formula & space group & case & method & remark & result & measured \\
\hline
InS & Pnnm & - & r²SCAN & - & E_f -0.7 eV atom⁻¹ & formation enthalpy -133.9 kJ/mol (298 K) \\
ScCrC2 & Pnma & - & r²SCAN & - & cell volume per atom 10 Å³ per atom & - \\
BaPt5 & P6/mmm & neutral Pt-site vacancy, at the Pt-rich extreme & r²SCAN & - & defect formation enthalpy ΔH_f 0.9 eV & - \\
Cs12Hg11GeSb12Se36(10-1) surface & Cm & - & r²SCAN & may be polar & surface energy σ 0.2 J m⁻² & - \\
Cu2MgGeSe4(001) surface & I-42m & - & r²SCAN & may be polar & surface energy σ 1.0 J m⁻² & - \\
Ag2PbTeS2 & Imm2 & (130) surface & r²SCAN+rVV10 & - & E_vac − E_F 4.7 eV & - \\
mu-Nb6Ni7 & - & - & r²SCAN & - & theoretical bandgap energy 0.0 eV & - \\
Ni5Si & Cmmm & (001) surface & r²SCAN & - & surface energy σ 2.5 J m⁻² & - \\
LiCo5Al6 & Cmmm & - & r²SCAN & the magnetic order is undecided & magnetic moment per atom 0.1 Bohr magnetons per atom & - \\
ZrMoO4 & I41/amd & - & a search for hops corrected in HSE06 (with a learned potential, which alone relaxed some or all structures) & here with no correction for the supercell's size & V_O hopping barrier E_mig for the easiest percolating pathway at the HSE06 level 0.08 eV & - \\
PbHg7Zn24S32 & Cm & - & HSEsol & - & cell volume per atom 21 Å³ per atom & - \\
ThNi5Si3 & Cmcm & (010) surface, no spin & r²SCAN & - & surface energy σ 2.0 J m⁻² & - \\
BeCdSn2As4 & I-4 & - & HSE06 with spin-orbit coupling & - & difference between the direct and fundamental band gaps (HSE06+SOC) 0.00 eV; decrease in the HSE06 bandgap on including SOC 0.12 eV & - \\
Sr16MgZn7P16 & P1 & - & HSEsol & - & magnetic moment per atom 0.0 Bohr magnetons per atom & - \\
LiMg14AlO16 & Pmmm & - & HSE06 & - & theoretical bandgap energy 6.4 eV & - \\
Zr5RuSb2(100) surface & I4/mcm & - & r²SCAN & - & surface energy σ 1.2 J m⁻² & - \\
Y3Pt5 & P-62m & (10-10) surface & r²SCAN & - & E_vac − E_F 3.8 eV & - \\
BaCa2In6O12 & P-6 & - & HSE06 & - & theoretical direct band gap 3.62 eV; bandgap calculated with spin–orbit coupling (SOC) 3.61 eV & - \\
dicobalt boride (Co2B) & I4/mcm & (211)-oriented surface & the study of adsorption in BEEF-vdW (on RPBE's structures) & - & standard deviation of the oxygen adsorption energy over the BEEF-vdW ensemble 0.22 eV & - \\
SrPd2Ga3 & Cmcm & (100) surface & r²SCAN & on the SrGa side of (100), S nearest to Sr, H to Ga & r2SCAN E_act for H2S_ads dissociation 0.06 eV; DFT-r2SCAN transition-state energy for bond cleavage in H2S -0.506 eV & - \\
CsNaSn(0001) surface & P-3m1 & - & r²SCAN+rVV10 & - & E_vac − E_F 2.0 eV & - \\
Pd3Se(112) surface & Cmcm & - & r²SCAN & - & E_vac − E_F 5.1 eV & - \\
UNi4Zn & F-43m & - & r²SCAN+rVV10 & - & E_f -0.2 eV atom⁻¹ & - \\
La2In3Sn3 & P4mm & - & r²SCAN & - & cell volume per atom 28 Å³ per atom & - \\